Simulation summary

Compound & Space group & Theory & Result \\
\hline
Nd2MgRuO6 & P21/c & r2SCAN & Ru local moment (4f moments not included) 1.15 μB \\
orthorhombic FeRh$_{5}$Pt$_{6}$ & Immm & r2SCAN & ρ × λ (worst axis) 14.7 ×10⁻¹⁶ Ω m² \\
monoclinic RbLiZnCl$_{4}$ & P2$_{1}$/m & r2SCAN+rVV10 & mean atomic volume 25 Å³ per atom \\
BaCuBe2F8 & C2/m & r2SCAN & ΔH$_{f}$ -3.3 eV per atom \\
Ba10NiTi8NbO30 & I4/mmm & r2SCAN+U & electronic density of states at the Fermi level N(E$_{F}$) 0.11 per eV per atom \\
monoclinic CoPt$_{3}$Te$_{8}$ & C2/m & r2SCAN+rVV10 & electronic density of states at the Fermi level N(E$_{F}$) 0.19 per eV per atom \\
monoclinic SrCaSb$_{2}$As$_{2}$ & Pm & r2SCAN+rVV10 & 4p orbital population per As atom (occupied states) 3.9; occupied As 4p band centre relative to E$_{F}$ -3.04 eV \\
Ce2RhIr & P21/m & r2SCAN & volume-normalized absorption cross section of a small nanosphere in water (400–700 nm) 9.4 μm²/μm³; volume-normalized absorption cross section of a small nanosphere in water (700–1350 nm) 4.1 μm²/μm³ \\